crystal	symmetry	system	method	remark	result
amorphous 1:3:2 indium-gallium-zinc oxide	-	O atom (bonded to 2 Ga and 1 Zn; 2.79 Å from the defect) at interstitial H (charge -1; as H on metal; nearest metals Zn at 1.7 Å, Zn at 2.1 Å, Ga at 2.5 Å, In at 3.2 Å and Zn at 3.4 Å)	r²SCAN	such values missed their lab check; a learned potential made the glass; usually not the lowest form at this charge	¹⁷O quadrupolar coupling constant C_Q -3.82 MHz; EFG tensor asymmetry 0.87
missing O atom near the interface of Al₂O₃ on In₀.₅Ga₀.₅As(001) terminated by cations	-	0.1 Å into the In0.5Ga0.5As from interface 1, the upper cation-terminated (001) face of In0.5Ga0.5As against Al2O3, total charge 0, reaction: the O vacancy + H2 → 2 H on its cations	RPBE + transition-state theory with a kT/h prefactor	one path at one site in one model; an end point may not be fully relaxed; not checked against measurements	log10 kf (kf in s⁻¹, ZPE-corrected) at 125 °C -12.4; log10 kf (kf in s⁻¹, ZPE-corrected) at 400 °C -1.8
diffusion of subsurface F toward the Si-terminated TaSi₂(10-12) surface	-	1.0 F atoms/nm², from its most stable site 2.15 to 4.3 Å deep to that up to 2.15 Å deep	rev-vdW-DF2 + harmonic transition-state theory	not checked against measurements; a host atom moved far off its site; the saddle leads to a state with a displaced host atom	log10 k (k in s⁻¹) at 200 °C 6.1; log10 k (k in s⁻¹) at 300 °C 7.3; log10 k (k in s⁻¹) at 400 °C 8.1
Ni₂H	P-3m1, no. 164	-	RPBE//rev-vdW-DF2	not checked against measurements	formation free energy at 200 °C including harmonic vibrational contributions, with solid Ni and H₂ gas at 1 bar as reference states 0.137 eV/atom; formation free energy at 300 °C including harmonic vibrational contributions, with solid Ni and H₂ gas at 1 bar as reference states 0.156 eV/atom; formation free energy at 400 °C including harmonic vibrational contributions, with solid Ni and H₂ gas at 1 bar as reference states 0.176 eV/atom
polar o-HfO₂ co-doped on the cation sublattice with Gd (3.12%) and Nb (3.12%)	-	stress-free, one quasi-random Hf30GdNbO64 cell, uniform polarization reversal with the polar and spacer layers swapping roles	r2SCAN+rVV10	not checked against measurements	relative energy of the reversed state (initial state = 0, dopants not redistributed) 0.5 meV per formula unit; Ps = ΔP/2 along the c axis 53.9 μC/cm²
diffusion of the Al vacancy along the coincidence interface of RuAl(110) with Ti-terminated TiN(111)	-	matched at 13:21 surface cells, rotated by 11.3°, TiN strained by 1.7% and -1.2%	GGA-PBEsol	the same calculation in r2SCAN missed its lab check; an idealized interface	Em along [001] 2.62 eV; Em along [1-10] 2.62 eV
Si(001)-(2×1):H	-	neutral Sn atom on Si's site, 2.36 nm² cell	HSE06-D3(BJ)//r2SCAN+rVV10	its k-points omit Γ, so the gap may be too wide	computed gap of the thin slab with its surface states (with Sn in the fourth atomic layer (between the dimer rows)) 1.78 eV; highest occupied level of the slab (with Sn in the fourth atomic layer (between the dimer rows), relative to vacuum) -5.24 eV; lowest unoccupied level of the slab (with Sn in the fourth atomic layer (between the dimer rows), relative to vacuum) -3.47 eV; computed gap of the thin slab with its surface states (with Sn in the fourth atomic layer (under a dimer row)) 1.77 eV; highest occupied level of the slab (with Sn in the fourth atomic layer (under a dimer row), relative to vacuum) -5.24 eV; lowest unoccupied level of the slab (with Sn in the fourth atomic layer (under a dimer row), relative to vacuum) -3.47 eV
PdBi	P6₃/mmc, no. 194	r2SCAN structure	r2SCAN + Boltzmann transport with a constant mean free path	not checked against measurements	transverse orbital magnetoresistance Δρ/ρ at Bλ = 100 T nm (averaged over three axes) 0.83 %; transverse orbital magnetoresistance Δρ/ρ at Bλ = 1000 T nm (averaged over three axes) 26 %; longitudinal orbital magnetoresistance Δρ/ρ at Bℓ = 100 T nm, averaged over three axes 0.39 %; longitudinal orbital magnetoresistance Δρ/ρ at Bℓ = 1000 T nm, averaged over three axes 12 %
the reaction Mo(PF)F* → MoF* + PF* on Mo(110)	-	-	rev-vdW-DF2	-	length of the breaking Mo-P bond in the transition state 4.18 Å; magnitude of the imaginary vibrational wavenumber at the saddle point, slab kept rigid 65 1/cm; net charge on the adsorbate at the saddle point (Bader partitioning) -0.76 e; ΔZPE‡ (forward) 0.00 eV
HfZrO₄	Pc, no. 7	vacancy–vacancy defect pair (VHf–VO), polar orthorhombic phase, Hf and Zr in alternate (001) planes, charge -3, spin 1/2, on the O site with 2 Hf and 1 Zr at a mean 2.11 Å, about C1 symmetry, nucleus: Zr with 6 O at 2.02 to 2.28 Å, with the most spin	HSE	-	spin density integrated over the atom's Voronoi cell 0.397 electrons; s-orbital spin population in the atom's PAW sphere 0.043 electrons; Np↑ − Np↓ in the atom's PAW sphere 0.005 electrons; d-projected spin magnetization within the atom's PAW sphere 0.189 electrons; f-electron spin density integrated over the atomic PAW sphere 0.001 electrons
Na interstitial in a-Ga₂O₃	-	charge +1, Fermi level at mid-gap, mean over cells' lowest sites	DD-PBE0 on r2SCAN geometries	not checked against measurements; a learned potential made the glass	solution energy relative to a free Na atom -4.29 eV
gaseous AlH(OMe)2	-	name: hydridodimethoxoaluminium	B2GP-PLYP-D3(BJ)//ωB97X-D3(BJ)	not checked against measurements	vertical ionization energy 10.33 eV; IP_ad 9.82 eV
amorphous SiO2 with 4.1 OH per nm²	-	band of the O-H stretch of hydrogen-bonded OH bonded to Si (the 3rd highest in wavenumber of 3 such; one mode per cell) at the reacting site before the step O-H* + SiMe3Cl → O-SiMe3* + HCl, 1.5 nm² cell	r2SCAN+rVV10	such values missed their lab check in r2SCAN+rVV10; one small patch, and a learned potential made the glass; rough for a hydrogen-bonded group	anharmonicity-corrected wavenumber (Morse model) 3273 1/cm
isolated neutral F–Al atom pair	-	lowest electronic state found, relative to the separate atoms	scalar-relativistic LDA	not checked against measurements	pair interaction energy at an interatomic distance of 1.4 Å -6.530 eV
Pca2_1 ZrO₂ (011) slab in vacuum (8 cation layers)	-	polar axis c, with 3 × (O replaced by 2 F) on each face per 38 Å² cell	one-shot HSE06 on r2SCAN+rVV10 orbitals and geometries	this method missed its lab check; the k-mesh can miss a band edge	ionisation energy from the bulk band edge (polarisation's positive face) 8.92 eV; ionisation potential from the bulk valence band maximum at the negatively polarised face 10.65 eV
rutile TiO₂/GeO₂ (001) superlattice	-	1 and 3 cation planes in turn, stress-free	HSE06 on r2SCAN+rVV10 geometries	not checked against measurements	relative energy vs. 0.25 rutile TiO₂ + 0.75 rutile GeO₂ 77.0 meV per formula unit
reaction AlH3* + CuCl* → AlH3Cl* + Cu* on Cu(111)	-	-	r2SCAN+rVV10//rev-vdW-DF2	the same calculation in rev-vdW-DF2 missed its lab check; a lower path, on which other bonds change too, may exist; further bonds break past the saddle	ΔE‡ from the separately adsorbed reactants 0.27 eV
wurtzite Al₀.₇₅Sc₀.₂₅N with 8.33% B on the cation sublattice	-	(0001) film at -3% biaxial strain, one quasi-random Al32Sc12B4N48 cell	GGA-PBEsol	not checked against measurements	ε11^S (static, ⊥ c) 10.80; static k value along c at fixed strain 11.86
t-phase Hf₀.₅Zr₀.₅O₂ (space group P42/nmc) with 12.5 cation% La and 12.5 cation% Ta	-	stress-free, one quasi-random Hf12Zr12La4Ta4O64 cell	r2SCAN+rVV10	this method missed its lab check; the polar phase is strongly distorted; the tetragonal cell is distorted, and is tetragonal only on average	total energy difference with respect to the polar Pca2_1 polymorph -31.1 meV per formula unit
aqueous equilibrium C6H11N3O2²⁺ ⇌ C6H10N3O2⁺ + H⁺	-	ligand, in any protonation state: L-histidinate	ωB97M-V/SMD//B3LYP-D4 with no outer waters and a literature proton hydration energy	this method missed its lab check; the method's mean absolute error on like measurements is 3.0 log units	pK_a at 25 °C -2.0; ΔrG⦵(25 °C) -11.5 kJ mol⁻¹
PtSi	Pnma, no. 62	substitutional Cu on the Si site (CuSi)	GGA-PBEsol	not checked against measurements; the crystal distorts easily, so it may depend on the cell	relative formation energy of Cu (most stable site = 0) under extreme Pt-rich conditions, at which a native defect forms at no energy cost 0.00 eV; relative formation energy of Cu (most stable site = 0) under extreme Si-rich conditions, at which a native defect forms at no energy cost 0.64 eV; formation energy above that of the most favorable Cu site, for chemical potentials at the middle of their allowed range 0.00 eV
Zn/Ti co-substituted wurtzite GaN with cation-site fractions of 16.7% Zn and 16.7% Ti	-	stress-free, one quasi-random Ga32Zn8Ti8N48 cell	HSE	the same calculation in r2SCAN+rVV10 missed its lab check	ε∞ perpendicular to c 5.65; ε∞ (E ∥ c) 5.83
formation of [Cu(NH₃)₂(OH)(H₂O)₂]⁺(aq) from [Cu(NH₃)₂(H₂O)₄]²⁺(aq) with release of H⁺ and H₂O into solution	-	-	PBE0-D3(BJ)/SMD//B3LYP-D4 with no outer waters and a literature proton hydration energy	the same calculation in ωB97M-V/SMD missed its lab check; the method's mean absolute error on like measurements is 4.1 log units	pK_a at 25 °C 8.1
Si in place of one Ti atom 1.1 Å below the Si/Ti-terminated Ti5Si3(0001) surface	-	-	BEEF-vdW on rescaled rev-vdW-DF2 geometries	the same calculation in rev-vdW-DF2 missed its lab check on pure metals	substitution energy of Si for Ti relative to bulk Si and bulk Ti 1.74 eV; segregation energy relative to the equivalent site 3.8 Å below the surface (negative if this site is favored) 0.12 eV
reduced-density amorphous InGaZnO₄ (ρ = 5.53 g cm⁻³)	-	In atom (bonded to 4 O; 3.66 Å from the defect) at interstitial H (charge +1; as a hydroxyl; nearest metals Zn at 2.4 Å, Zn at 2.5 Å, Zn at 2.7 Å, In at 3.1 Å and Ga at 3.4 Å)	LAK on r2SCAN geometries	such values missed their lab check, which had only other elements; a learned potential made the glass; includes a lasting rearrangement of the glass	C_Q(¹¹⁵In) -248 MHz
a-Si₂N₂O with NH₂, OH and NH surface densities of 1.7, 3.4 and 3.4 nm⁻²	-	MoO2Cl2 adsorbed on a full inhibitor layer of (dimethylamino)trimethylsilane (bound by SiMe3(NMe2) + H* → SiC3H9* + C2H7N; 2.5 per nm²), 1.18 nm² cell, gas at 10 Pa	transition-state theory on r2SCAN+rVV10	not checked against measurements; one patch of a glass that a learned potential made; the slab has a lower form; with estimated vibrations	common logarithm of the fraction of sites occupied by the intact molecule at equilibrium at 400 °C, disregarding reactions -9.9
wurtzite ZnO	P63mc	Al on Zn's site next to a vacancy of Zn, charge +1, spin 1, about Cs symmetry, nucleus: Zn with 4 O at 1.94 to 2.00 Å, 2.0 Å from the atom with the most spin, mean of 2 alike, the lower in isotropic coupling's size of 2 such	DD-PBE0 on HSE06 geometries	the isotropic part lacks core polarization	⁶⁷Zn isotropic hyperfine interaction A_iso -9.34 MHz; ⁶⁷Zn dipolar hyperfine coupling T (A∥ = a_iso + 2T) -0.92 MHz
Mg₄Rh₇As₆	Im-3m, no. 229	r2SCAN structure	r2SCAN + Boltzmann transport with a constant mean free path	this method missed its lab check; the bands' parts of the mean Hall coefficient nearly cancel, so unequal scattering could change even its sign	weak-field ordinary Hall coefficient at 295 K 2.02 ×10⁻¹⁰ m³/C
β-Ga₂O₃	C2/m, no. 12	substitutional Mg on the Ga site (MgGa), charge +1, spin 1, on the Ga site with 6 O at a mean 2.00 Å, about C1 symmetry, nucleus: O with 3 Ga at 1.90 to 2.05 Å, 4.64 Å from the atom with the most spin	HSE	-	Np↑ − Np↓ in the atom's PAW sphere 0.338 electrons
amorphous Al₂O₃ on single-layer MoS₂	-	O atom (bonded to 1 H at 0.97 Å and 2 Al at 1.76 to 1.96 Å; 2.1 Å into the amorphous Al2O3 from the interface) in a stack	PBEsol ΔSCF on HSE06+D3(BJ) geometries	atoms' shifts narrowly missed their lab check; one small model of the interface	O 1s chemical shift from the average binding energy in the bulk-like region of the amorphous Al₂O₃ 0.92 eV; O 1s binding energy shift without final-state screening, measured from the average line inside the amorphous Al₂O₃ 0.51 eV; core-hole screening contribution to the O 1s shift with respect to the average line in the interior of the amorphous Al₂O₃ 0.41 eV
amorphous 1:3:6 indium-gallium-zinc oxide	-	In atom (neighbours O at 2.06, 2.11, 2.13, 2.18 and 2.22 Å; nearest metal Zn at 2.99 Å; 3.53 Å from the defect) at an O vacancy (charge +1; the missing O was bonded to 3 In and 1 Zn; nearest metals In at 2.3 Å, Zn at 2.5 Å, In at 2.5 Å, In at 2.6 Å and In at 3.0 Å)	LAK on r2SCAN geometries	not checked against measurements; a learned potential made the glass; it may ionize in a larger cell; the isotropic part lacks core polarization; this form is never the stable one in HSE06	¹¹⁵In isotropic hyperfine coupling constant 91.0 MHz; ¹¹⁵In hyperfine interaction along the principal axis of weakest coupling 89.0 MHz; ¹¹⁵In hyperfine interaction along the principal axis of second-strongest coupling 91.0 MHz; principal value of A(¹¹⁵In) with the largest magnitude 93.0 MHz
the gas-phase reaction Ge(NMe2)(OiPr)3 → Ge(NMe2)(OiPr)2 + OiPr	-	-	CCSD(T)//PBE0-D3(BJ)	not checked against measurements	bond-breaking enthalpy at 298 K 400.9 kJ mol⁻¹